DFT results

Task: estimate the DFT-HSE06 result for H4LiY (space group No. 112).
Answer: theoretical Eg (direct) 3.53 eV and theoretical band-gap energy (incl. SOC) 3.27 eV

Task: estimate the DFT-HSE06 result for Ca3HfMgO12Si3 (space group No. 206).
Answer: theoretical Eg (direct) 5.95 eV